Computed values

Calculations on fcc Rh(111) with a flat, clean surface (primitive surface cell) with r2SCAN meta-GGA yield a percentage change in the first interlayer spacing on relaxation of -2.0 %.

With r2SCAN-D4//ωB97X-D3(BJ), we obtain for vapor-phase GeH₂ insertion into a bond of GeH₄ producing GeH₃GeH₃ a ΔrH(298 K) of -205.0 kJ mol⁻¹.

With HSE06 ΔSCF on r2SCAN geometries, we obtain for Se on a lattice site in cubic diamond (C) (charge 0, atom: C with 4 C at 1.53 to 1.55 Å, 2.7 Å from the defect) (remark: such values missed their lab check) a C 1s XPS chemical shift relative to the defect-free host of 0.30 eV.

With scalar-relativistic ωB97M-V, we obtain for an isolated pair of neutral N and Cu atoms (lowest electronic state found, relative to the separate atoms) (remark: not checked against measurements) an energy relative to the separated atoms at R = 0.9 Å of 40.35 eV, an energy relative to the separated atoms at R = 1 Å of 23.74 eV, an energy relative to the separated atoms at R = 1.1 Å of 13.27 eV, an energy relative to the separated atoms at R = 1.2 Å of 6.732 eV, an energy relative to the separated atoms at R = 1.3 Å of 2.748 eV and an energy relative to the separated atoms at R = 1.4 Å of 0.402 eV.

With LAK on r2SCAN geometries, we obtain for an O atom (bonded to 1 In, 1 Ga and 1 Zn; 2.82 Å from the defect) at interstitial H (charge +1; as a hydroxyl; nearest metals Zn at 2.2 Å, Ga at 2.4 Å, Zn at 2.4 Å, In at 2.6 Å and In at 2.8 Å) in amorphous In-Ga-Zn oxide (In:Ga:Zn = 2:1:1) (remark: such values missed their lab check; a learned potential made the glass) a NQCC C_Q for ¹⁷O of 4.32 MHz.

With r2SCAN on PBEsol geometries, we obtain for the molybdenum vacancy at the screw dislocation with b = 1/2⟨111⟩ in Mo (Im3̄m) (slip vector 1/2⟨111⟩, line sense along ⟨111⟩, one defect per 8.1 Å of dislocation length) (remark: this method missed its lab check in other metals) a dislocation binding energy Eb (Eb > 0 means attraction) of 1.01 eV.

With r2SCAN + harmonic transition-state theory, we obtain for diffusion of interstitial S in Al₃Sc (Pm3̄m) (at 1 bar S₂, assuming a dilute solution and no compound formation) (remark: not checked against measurements) a common logarithm of the permeability coefficient in atoms per metre per second at 100 °C of -14.7, a common logarithm of the permeability coefficient in atoms per metre per second at 400 °C of -0.3 and a common logarithm of the permeability coefficient in atoms per metre per second at 800 °C of 6.4.

Calculations on [Ni(C₂H₅O₇P₂)(H₂O)₄]⁻ in aqueous solution (octahedral, triplet, ligand bound by 2 phosphoryl O, protonated at alcohol O and phosphoryl O; ligand, in any protonation state: 1-hydroxyethane-1,1-diphosphonate) with B3LYP-D4/C-PCM with no outer waters yield a shortest bond length from Ni to the ligand's phosphoryl O of 2.038 Å, a longest bond length from Ni to the ligand's phosphoryl O of 2.071 Å, a r_min(Ni–O_water) of 2.097 Å and a largest Ni–Ow bond distance of 2.119 Å.

Calculations on Zr₃Al (Pm3̄m) (stoichiometric composition) with RPBE + transition-state theory with r2SCAN vibrations (remark: the same calculation in r2SCAN missed its lab check on diffusion in compounds; leaves out a mechanism that could be faster; a lower path may exist) yield an Arrhenius activation energy of the Al net-transport diffusion coefficient (not the tracer one) at 300 °C of 3.63 eV, a lg D of Al at 100 °C, mass-transport diffusivity rather than tracer diffusivity, D in cm² s⁻¹ of -48.1, a lg D of Al at 300 °C, mass-transport diffusivity rather than tracer diffusivity, D in cm² s⁻¹ of -31.0 and a lg D of Al at 400 °C, mass-transport diffusivity rather than tracer diffusivity, D in cm² s⁻¹ of -26.3.

Calculations on gaseous Cu(OMe)⁺ (doublet, cation of: methoxocopper) with ωB97X-D3(BJ) yield a R_Cu–O of 1.878 Å.

With HISS, we obtain for substitutional N on the O site in amorphous In-Zn-O (In:Zn = 5:1) (O site, d(Zn–O) = 1.87, 1.91 Å and d(In–O) = 2.03 Å in the defect-free cell) (remark: a learned potential made the glass; not checked against measurements, and a related check on crystals missed; a single hole may be bound too weakly; one site in one model) a correlation energy U of 0.48 eV.

Calculations on Pca2₁ ZrO₂ with 6.25% Al on cation sites and 3.12% F on anion sites (zero pressure, one Zr₃₀Al₂O₆₂F₂ SQS) with HSE06 hybrid DFT yield an εr^S (static, mean) of 25.1, an ε11^S (static, a = long axis) of 20.3, a constant-strain static dielectric constant, b-axis component of 26.9 and a static dielectric constant along the polar c axis at fixed strain of 28.1.